Calculated properties

crystal & space group & functional & remark & magnetic moment [μB/atom] \\
\hline
AlCaNi4 & Cmmm, #65 & DFT (PBEsol) & - & 0.0 \\
Mg2O5V & Pnnm, #58 & r²SCAN+U & the magnetic order is undecided & 0.1 \\
PbLa6HfO12 & R-3 & r²SCAN+rVV10 & - & 0.0 \\
Al2Li8Sb2Se5Sr2 & R-3m, #166 & DFT (r2SCAN) & - & 0.0 \\
ordered CsTe0.5Se1.5 & P2_1/c, #14 & r²SCAN+rVV10 & - & 0.0 \\
Rb4Si11O24 & P-4 & DFT (r2SCAN) & - & 0.0 \\
Cl2Fe3MnSiTe2 & P3m1, #156 & DFT (r2SCAN) & the magnetic order is undecided & 0.2 \\
As14Be13MgSr7 & P3, #143 & DFT (r2SCAN) & - & 0.0 \\
InSbSe3 & P321, #150 & vdW-DF-cx & - & 0.0 \\
manganous fluoride & P-3m1, #164 & r²SCAN+rVV10 & the magnetic order is undecided & 1.7 \\
PtGe & P63/mmc & DFT (r2SCAN) & - & 0.0 \\
Fe7Mn2Si3 & P-1, #2 & DFT (r2SCAN) & - & 1.9 \\
B2CTiV & R-3m, #166 & DFT-LDA & - & 0.0 \\
B16O47Rh16S & P1, #1 & B3LYP & - & 0.0 \\
Ni3Pd5Sc16 & R3m, #160 & DFT (r2SCAN) & - & 0.0 \\
Ti2Al5Ge & Cmmm & DFT (PBEsol) & - & 0.0 \\
chalcopyrite copper indium ditelluride & - & hybrid DFT (HSE06) & - & 0.0 \\
Cs2GeAs2 & Ibam & DFT (r2SCAN) & - & 0.0 \\
Pd6InBi11 & Cm & DFT (r2SCAN) & - & 0.0 \\
LiSr7GdMg7O16 & Pm & DFT (r2SCAN) & the magnetic order is undecided & 0.2 \\
Hg7MoP12Sb & P-3, #147 & r²SCAN+rVV10 & - & 0.0 \\
Al33Co14Ti12 & P4/mmm, #123 & DFT (r2SCAN) & - & 0.0 \\
O48SnSr15Ti16 & I4mm, #107 & DFT (r2SCAN) & - & 0.0 \\
N4ScTaTi2 & I4/mmm, #139 & DFT (r2SCAN) & - & 0.0 \\
B6O12Po & R-3, #148 & r²SCAN+rVV10 & - & 0.0 \\
As16Ca7Mn16Zn & Cm, #8 & DFT (r2SCAN) & - & 0.0 \\
IrPt & Pmmn, #59 & revTPSS & - & 0.0 \\
Ca4K2NaO20Re4Tl & Pmma, #51 & DFT (r2SCAN) & - & 0.0 \\
Ga2Ge2O7 & P21/c & DFT (r2SCAN) & - & 0.0 \\
Ca2Hf2N3 & R-3m, #166 & DFT (r2SCAN) & - & 0.0 \\
Co2Mn3Si3 & P6_3/mcm, #193 & DFT (r2SCAN) & - & 1.3 \\
CaFe3B2 & P6/mmm & DFT (r2SCAN) & - & 0.0 \\